Calculated properties

compound  space group  case  method  remark  result
TiHfV4O10  Amm2, #38  -  r²SCAN  -  largest on-site spin moment 1.608 μ_B
GdCuO2  R-3m  (11-20) surface, 5.4 Å film  PBEsol+SOC  -  largest on-site spin moment 6.714 μ_B; maximum absolute m_orb over all atomic sites 0.042 μ_B
Sr2Cs2PAs  P4mm, #99  point defect Si_As, 12.5% Si doping  PBEsol  doubtful: differences from other cells or methods may come from unequal k-meshes, smearings or other settings  largest on-site spin moment 0.430 μ_B
WRb3O3F3  R3, #146  point defect H_O, on 1 of 9 sublattice sites  PBE0  doubtful: differences from other cells or methods may come from unequal k-meshes, smearings or other settings  largest on-site spin moment 0.409 μ_B